Computed values

a collision-limit estimate on r²SCAN-D4//PBE0-D3(BJ) with Lindemann falloff predicts that the gas-phase reaction HfI3 → HfI2 + I (remark: not checked against measurements) has an upper-limit log10 k (k in s⁻¹) at 300 °C with 100 Pa of N2 as bath gas of -19.5. a collision-limit estimate on ωB97M(2)//PBE0-D3(BJ) with Lindemann falloff predicts that the gas-phase reaction Ru(Me-amd)2(CO)2 → Ru(Me-amd)2(CO) + CO (Me-amd: N,N'-dimethylacetamidinate) (remark: not checked against measurements) has an upper-limit log10 k (k in s⁻¹) at 300 °C with 100 Pa of N2 as bath gas of 1.9.